Calculated properties

Compound  Space group  Case  Method  Result
Zr2ZnGa6  Pmmm  no spin  GGA-PBE  calculated density 6.98 g/cm^3; cohesive energy of the solid 3.66 eV per atom; density of states at the Fermi level 0.36 per eV per atom
YV4Fe8  I4/mmm  -  r²SCAN  calculated density 6.97 g/cm^3; formation energy with respect to competing phases 79 meV atom⁻¹; cohesive energy of the solid 4.66 eV per atom; density of states at the Fermi level 0.54 per eV per atom